Computed values

1. rock-salt TiN (space group Fm-3m): revTPSS D(E) averaged from about 0.2 eV below to about 0.2 eV above E_F 0.410 states/eV per atom, mean magnitude of the group velocity on the Fermi surface 7.262 10⁵ m/s
2. YSbTeSe (space group R3m): PBE D(E) averaged from about 0.2 eV below to about 0.2 eV above E_F 0.459 states/eV per atom, mean magnitude of the group velocity on the Fermi surface 4.037 10⁵ m/s